DFT results

crystal; system; theory; remark; result
a-HfO₂ substrate with 6.7 OH per nm² after the Ru(DMBD)(CO)₃ precursor has reacted to give surface-bound Ru(DMBD)(CO)₂ and free CO; reaction Ru(dmbd)(CO)2* + H2 → Ru(dmbd)(CO)2(H2) (which leaves the surface), in-plane cell area 1.19 nm²; r2SCAN+rVV10; "not checked against measurements; a lower path may exist; one patch of a glass that a learned potential made; the precursor's own reaction is doubtful; the reference surface relaxed to a lower form; the saddle may be that of another motion"; transition-state energy referenced to the reactants at infinite separation 0.65 eV
amorphous Al2O3 with 7.2 OH per nm²; "reaction O-H* + MoO2Cl2 → O-MoO2Cl* + HCl at a full inhibitor layer of (dimethylamino)trimethylsilane (bound by SiMe3(NMe2) + H* → SiC3H9* + C2H7N; 2.7 per nm²), 1.11 nm² cell"; optB88-vdW//r2SCAN+rVV10; "not checked against measurements; one patch of a glass that a learned potential made; the slab has a lower form"; "transition-state energy referenced to the reactants at infinite separation 0.08 eV; energy barrier with respect to the adsorbed state 0.86 eV; adsorbed-product state energy with respect to the isolated reactants -0.02 eV; energy of the separated products relative to the separated reactants -0.06 eV"
methylated amorphous SiO2 (a model of SiOCH), with 2.8 Si-CH3 and 1.4 OH per nm²; "reaction RuCpEt(CO)2 → Ru(C5H5)Et(CO)* + CO (RuCpEt(CO)2 = dicarbonyl(cyclopentadienyl)(ethyl)ruthenium) at a full inhibitor layer of (dimethylamino)trimethylsilane (bound by SiMe3(NMe2) + H* → SiC3H9* + C2H7N; 0.7 per nm²), 1.45 nm² cell"; r2SCAN+rVV10; "not checked against measurements; an unconfirmed saddle; one patch of a glass that a learned potential made; the slab may have a lower form"; "transition-state energy referenced to the reactants at infinite separation 1.78 eV; energy barrier with respect to the adsorbed state 2.41 eV; ΔE_TS, inhibited minus uninhibited surface, each at its best site 0.42 eV"
clean Ru(0001) surface; "reaction HfCp(NMe2)3 → Hf(C5H5)(NMe2)2* + NMe2* (HfCp(NMe2)3 = (cyclopentadienyl)tris(dimethylamido)hafnium) at a full inhibitor layer of trimethoxy(propyl)silane (bound by Si(nPr)(OMe)3 → SiC6H15O3* + ½ H2; 1.9 per nm²), in-plane cell area 1.57 nm²"; rev-vdW-DF2//r2SCAN+rVV10; "not checked against measurements; the inhibitors move aside, over an unknown barrier"; "transition-state energy referenced to the reactants at infinite separation 2.28 eV; energy barrier with respect to the adsorbed state 2.93 eV; ΔE_TS, inhibited minus uninhibited surface, each at its best site 4.05 eV"
a-Si₃N₄ with 4.3 NH₂/nm² and 4.3 NH/nm²; "reaction N-H* + Hf(NMe2)4 → N-Hf(NMe2)3* + HNMe2 (Hf(NMe2)4 = tetrakis(dimethylamido)hafnium) at a full inhibitor layer of trichloro(propyl)silane (bound by Si(nPr)Cl3 + H* → SiC3H7Cl2* + HCl; 2.6 per nm²), less one molecule per cell,, in-plane cell area 1.16 nm²"; r2SCAN+rVV10; "not checked against measurements; its edge-sharing tetrahedra may be unusually reactive; one patch of a glass that a learned potential made; the slab has a lower form"; "transition-state energy referenced to the reactants at infinite separation 0.50 eV; energy barrier with respect to the adsorbed state 1.13 eV; ΔE_TS, inhibited minus uninhibited surface, each at its best site 1.41 eV; adsorbed-product state energy with respect to the isolated reactants 0.12 eV; energy of the separated products relative to the separated reactants 0.09 eV"
clean W(110) surface; "reaction SiH2I2 → SiH2I* + I* at a full inhibitor layer of butanethiol (bound by BuSH → C4H9* + S* + ½ H2; 2.7 per nm²), in-plane cell area 1.48 nm²"; rev-vdW-DF2//r2SCAN+rVV10; "not checked against measurements; the inhibitors move aside, over an unknown barrier; the top may be a constrained point on the way into the layer"; transition-state energy referenced to the reactants at infinite separation 0.43 eV
bare TiN(100) surface; "reaction MoO2Cl2 → MoO2Cl* + Cl* at a full inhibitor layer of bis(dimethylamino)dimethylsilane (bound by SiMe2(NMe2)2 → SiC4H12N* + C2H6N*; 1.1 per nm²), in-plane cell area 1.78 nm²"; r2SCAN+rVV10; "not checked against measurements; from a constrained structure, not a true saddle"; "transition-state energy referenced to the reactants at infinite separation -3.71 eV; energy barrier with respect to the adsorbed state 0.38 eV; ΔE_TS, inhibited minus uninhibited surface, each at its best site 0.25 eV"
amorphous Si₂₈B₆P₄O₇₅ (BPSG, 3 B : 2 P : 14 Si); reaction P-O + H2O → P-OH + H-O of one molecule with one P-O bond, one representative 1.57 Å P–O bond in a 127° P–O–Si linkage, with 4 O ligands on the attacked P and 1 P and 1 Si on the leaving O; rev-vdW-DF2 on r2SCAN+rVV10 geometries; "barely checked against measurements; the glass is a bond-switching model; other bonds change too; probably about 0.2 eV too low, to judge by coupled cluster on molecules; the highest of 3 saddles; the H passes by way of another atom; a higher saddle may lie on the way"; transition state energy E_TS (referenced to the free gas and pristine glass) 1.28 eV
clean Cu(111) surface; "reaction Hf(NMe2)4 → C8H23HfN4* + H* (by C-H scission; Hf(NMe2)4 = tetrakis(dimethylamido)hafnium) at a full inhibitor layer of hexafluoroacetylacetone (enol) (bound by Hhfac → C5HO2F6* + ½ H2; 2.7 per nm²), less one molecule per cell,, in-plane cell area 1.48 nm²"; rev-vdW-DF2//r2SCAN+rVV10; "not checked against measurements; an unconfirmed saddle; the inhibitors move aside, over an unknown barrier"; "transition-state energy referenced to the reactants at infinite separation -0.36 eV; energy barrier with respect to the adsorbed state 0.50 eV"
amorphous WO₃ with 4.1 OH/nm² (model of the native oxide on W); "reaction O-H* + HfCl4 → O-HfCl3* + HCl at a full inhibitor layer of (dimethylamino)trimethylsilane (bound by SiMe3(NMe2) + H* → SiC3H9* + C2H7N; 2.7 per nm²), in-plane cell area 1.46 nm²"; r2SCAN+rVV10; "not checked against measurements; from a constrained structure, not a true saddle; one patch of a glass that a learned potential made; the true top may be higher"; "transition-state energy referenced to the reactants at infinite separation 1.25 eV; energy barrier with respect to the adsorbed state 1.66 eV; ΔE_TS, inhibited minus uninhibited surface, each at its best site 2.07 eV"
otherwise H-covered 4H-SiC(000-1); "reaction C2H4(g) → C2H4* (addition to dangling bonds; one C atom bonds to each site) at two neighbouring top atoms (bare C and bare C), 0.98 nm² cell"; ωB97M-V//r2SCAN+rVV10; "r2SCAN+rVV10 missed its lab check on barriers; a spin crossing wasn't calculated; its electronic state is in doubt"; "apparent barrier referenced to separated reactants -0.18 eV; activation energy of the reverse reaction 3.87 eV"